r²SCAN run on RbNaO(100) slab in P4/nmm, no. 129, top layer a half layer of RbNaO, then RbNaO finished: outer atoms move out from slab middle (Rb) = 0.04 Å, outer atoms move out from slab middle (O) = -0.12 Å, outer atoms move out from slab middle (Na) = 0.45 Å